Calculations on an O atom (bonded to 3 Ga; to 2 Ga without the defect; 3.89 Å from the defect) at an O vacancy holding one H (charge -1; as H on metal; the missing O was bonded to 1 In, 1 Ga and 1 Zn; nearest metals Ga at 1.8 Å, Zn at 2.1 Å, In at 2.3 Å, Zn at 2.9 Å and Zn at 3.2 Å) in amorphous InGaZnO4 of low density (5.24 g/cm³) with LAK on r2SCAN geometries (remark: such values missed their lab check; a learned potential made the glass; it may ionize in a larger cell; metals trap two of the electrons, and in HSE06 such forms are almost never as stable as charge +1) yield a ¹⁷O QCC (C_Q) of 2.84 MHz.